First-principles data

Bi2SnCuCo3Zr3 [Imm2], (101) face, spin polarisation off
functional: r2SCAN+rVV10
remark: may be polar
surface energy: 1.80 J/m²

Be3Ni4Mn [P4/mmm], (001) face
functional: r²SCAN
surface energy: 2.62 J/m²

Sc2SbTe [P4/mmm], (001) face
functional: r2SCAN+rVV10
surface energy: 0.64 J/m²

CdZnSbAs [Pca21], (001) surface
functional: r²SCAN
surface energy: 0.43 J/m²

RhInS3 [I4_1/amd], (103) face
functional: r²SCAN
surface energy: 0.69 J/m²

Ti12La2Ba9O36 [P3m1], (01-11) face
functional: r²SCAN
surface energy: 1.17 J/m²

Mg4P6N12Te [P63mc], (21-30) surface
functional: r²SCAN
surface energy: 1.27 J/m²

ordered LiGa0.5Al0.5Si [P-4m2], (101) face
functional: r²SCAN
remark: may be polar
surface energy: 0.96 J/m²

Co4MnY [I-4m2], (100) face
functional: r²SCAN
surface energy: 1.90 J/m²

CuTe2 [Pa-3], (210) surface
functional: LDA
surface energy: 0.47 J/m²

LiNbO3-type TiNiO3, (10-14) face
functional: r²SCAN
remark: may be polar
surface energy: 1.97 J/m²

Nb3TiTe3I5 [R3m], (11-26) face
functional: r2SCAN+rVV10
surface energy: 0.45 J/m²

AgBaP3 [R-3m], (11-23) face
functional: LDA
remark: perhaps lowered by a distortion
surface energy: 0.40 J/m²

Al2Mg3B8O [R-3m], (0001) face
functional: r²SCAN
surface energy: 1.94 J/m²

CaLa3Rh8 [R3m], (0001) surface
functional: r²SCAN
surface energy: 1.54 J/m²

CsSbP2S6 [P3], (10-12) face
functional: r2SCAN+rVV10
remark: perhaps lowered by a distortion
surface energy: 0.32 J/m²

SiOS [P212121], (120) surface
functional: r2SCAN+D4
surface energy: 1.13 J/m²

Au4Ag3Pd5 [Pmm2], (100) face
functional: r²SCAN
surface energy: 1.39 J/m²

Sn6SiO8 [F-43m], (210) face
functional: r²SCAN
surface energy: 0.50 J/m²

ordered RbBr0.5Cl2.5 [R-3m], (01-12) face
functional: r2SCAN+rVV10
surface energy: 0.31 J/m²

ordered CdSb0.25P0.75 [Pc], (111) face
functional: r2SCAN+rVV10
surface energy: 0.66 J/m²

Mn2Cr3Li13Si10HF10 [P4mm], (111) face, spin polarisation off
functional: r²SCAN
remark: may be polar
surface energy: 1.01 J/m²

ReB [P-6m2], (10-10) surface
functional: PBEsol
surface energy: 3.42 J/m²

Bi6Mg5CaBa3 [Cm], (31-1) face
functional: r²SCAN
surface energy: 0.36 J/m²